DFT results

r²SCAN+rVV10 predicts that the band of the Si-O stretch of OH bonded to Hf and Si (one mode per cell) at the reacting site after the step O-H* + HfBr4 → O-HfBr3* + HBr on (101)-oriented alpha-cristobalite SiO₂ with 4.9 Q3 Si-OH surface sites per nm² (computational cell 1.6 nm² in area) (remark: not checked against measurements; the product may have lower forms; less sure, as it couples to atoms that were held) has an infrared intensity (per cell, field normal to the surface) of 35 km/mol.